We ran SevenNet-l3i5 (machine-learned potential) on CdGeTeO₆ [P312, #149] and found that its bulk modulus is 110 GPa.
We ran DFT (r2SCAN) on Sc3TaCo4 [P4/mmm] and found that its energy of formation is -0.21 eV per atom.
We ran DFT (r2SCAN) on Cs2U2O7 [C2/m] (+2.25% biaxial strain in the (001) plane) and found that its energy relative to the unstrained cell is 11.10 meV/atom and its mean in-plane stress, positive in tension is 3.862 GPa.
We ran DFT-PBEsol on Na₄NiO₄ [C2/m, #12] and found that its density of states within about 0.2 eV of the Fermi level is 0.828 states/eV per atom, its spin polarisation near the Fermi level is -99.13 % and its largest spin moment on one atom is 0.811 μB.
When Co₂PtNi [P4/mmm, #123] is calculated with PET-OMat-S (machine-learned potential), the shear modulus (Hill average) is 100.6 GPa, the Young's modulus (Hill average) is 254.8 GPa, the elastic constant C11 is 269.6 GPa, the elastic constant C12 is 158.1 GPa, the elastic constant C13 is 128.1 GPa and the elastic constant C33 is 270.9 GPa.
When Ir₃AgCu₂ [P3m1, #156] is calculated with DFT (r2SCAN), the density of states within about 0.2 eV of the Fermi level is 0.795 states/eV per atom.
When Cs₃Rb₂CuSbAs [R3m, #160] is calculated with DFT-PBEsol, the mean electron mass is 0.20 electron masses.
When TlH3Cu2S2O10 [C2/m] is calculated with SevenNet-0 (machine-learned potential), the volume is 11.7 Å³ per atom.